Calculated properties

compound, symmetry, case, functional, result
trigonal barium metatantalate, P-31m, -, DFT (PBEsol), hole mass (harmonic mean over directions) 1.057 m_e; shear modulus (Hill average) 38.17 GPa; Young's modulus (Hill average) 101.1 GPa; elastic constant C11 220.3 GPa; elastic constant C12 118.7 GPa
tetragonal HfNbSi2As2, P4mm, -, PET-OMat-S (machine-learned potential), lowest optical phonon at the zone centre (negative if imaginary) 91.46 cm⁻¹
monoclinic SbGaTe3, P2_1/m, -, r2SCAN+D3(BJ), formation energy -0.17 eV per atom
hexagonal SrHOI, P6_3mc, -1% isotropic strain within the (0001) plane, r2SCAN meta-GGA, volume 22.5 Å³ per atom
tetragonal Au5SiP, P4/mmm, -, PET-OMat-S (machine-learned potential), shear modulus (Hill average) 11.58 GPa; Young's modulus (Hill average) 33.61 GPa; elastic constant C11 140.8 GPa; elastic constant C12 93.87 GPa; elastic constant C13 109.3 GPa; elastic constant C33 126.0 GPa
rhombohedral LiFe2IO6, R3, -, r2SCAN meta-GGA, net magnetic moment 0.00 μB per atom
hexagonal MoPd5, P-62m, -, r2SCAN meta-GGA, "density of states within about 0.2 eV of the Fermi level 0.936 states/eV per atom; Drude plasma energy (mean over directions) 3.084 eV; Drude plasma energy (in the basal plane) 3.029 eV; Drude plasma energy (along c) 3.191 eV; resistivity times mean free path, ρλ (mean over directions) 13.82 10⁻¹⁶ Ω m²; resistivity times mean free path, ρλ (in the basal plane) 14.26 10⁻¹⁶ Ω m²"
rhombohedral Al2PSb, R3m, +1.2% isotropic strain within the (0001) plane, DFT (PBEsol), computed smallest direct gap 0.348 eV